Crystal, Case, Theory, Remark, Result
freestanding (101)-oriented tetragonal Hf0.5Zr0.5O2 (P42/nmc) thin film with a thickness of 6 cation layers, "hkl in the 3.6 × 3.6 × 5.2 Å setting, alternating-plane Hf/Zr ordering, unpassivated, 1 Mg-substituted Hf sites and 1 O vacancy per 45 Å² cell, dopants in the second cation layer", r2SCAN+rVV10, not checked against measurements; the doped film is only metastable, solution energy (taking up rock-salt MgO and giving off monoclinic HfO2) 0.172 eV per Mg; change on doping in the vacuum-level step (face near the dopants minus far face) -0.99 eV
free-standing wurtzite (P6_3mc) ZnO(10-10) slab with 6 cation layers, "bare 2×1 supercell of 34 Å² with 1 Mg substituting for Zn, dopants in cation layer 2 from the surface", one-shot HSE06 on r2SCAN+rVV10 orbitals and geometries, not checked against measurements, solution energy (taking up rock-salt MgO and giving off wurtzite ZnO) 0.153 eV per Mg
unsupported slab model of β-Ga2O3(100) built from 6 cation layers of the C2/m crystal, "indexed on a 12.2 × 3.0 × 5.8 Å cell, 2×1 cell, bare, doped with 1 Mg for Ga and 1 interstitial H per 35 Å² cell, dopants in the second cation layer", r2SCAN+rVV10, not checked against measurements, solution energy (taking up rock-salt MgO and H2O and giving off β-Ga2O3) -0.122 eV per Mg; change on doping in the vacuum-level step (face near the dopants minus far face) 0.10 eV
free-standing (-111) slab of monoclinic (P21/c) ZrO2 with 6 cation layers, "Mg-doped at the slab center, 1 Mg on Zr sites and 1 oxygen vacancy per 44 Å², unpassivated", r2SCAN+rVV10, not checked against measurements, solution energy (taking up rock-salt MgO and giving off monoclinic ZrO2) 2.099 eV per Mg; magnitude of the change on doping in the vacuum-level step 0.14 eV